Task: estimate the r²SCAN+rVV10 on r²SCAN geometries result for decohesion at a (111) layer of magnesium atoms substituting for iridium in cubic iridium (space group Fm-3m) (Γ_Mg = 3.91 nm⁻² (1 per 4 primitive 2D cells), cell charge q = 0, cleaved between atomic planes spaced by 2.22 Å) (remark: not checked against measurements).
Answer: rigid ΔW<sub>sep</sub> per Mg atom (doped minus pure crystal) -0.13 eV, maximum traction under rigid separation (estimated at the r2SCAN peak-traction opening) 42.8 GPa and relative shift of the maximum traction from the pure-crystal value, estimated at the opening of maximum traction in r2SCAN -5.1 %